DFT results

Formula; System; Theory; Remark; ΔE_uptake of the ligand [eV]
fluorinated (-111)-oriented slab of monoclinic ZrO2 with 18.0 × 10¹⁴ fluorine atoms per cm²; "reaction Zr* + F* + Si(CH3)3(OCH3)(g) → Zr(OCH3)* + SiF(CH3)3(g) at a top Zr atom (originally bonded to 6 F; already out on the surface, 6.4 Å from its lattice site), after surface restructuring, in a cell of 1.33 nm²"; rev-vdW-DF2//r2SCAN+rVV10; "not checked against measurements; includes a rearrangement of the surface; the surface has many rebuilt forms, and lower ones may exist; the surface is metastable, as it has a lower form"; -0.04
HfF4(100) plus one HfF4 unit; reaction HfI3* + F* + HI(g) → HfI4* + HF(g) at the added Hf atom (originally bonded to 6 F), surface unit cell of 1.52 nm²; rev-vdW-DF2//r2SCAN+rVV10; not checked against measurements; 0.66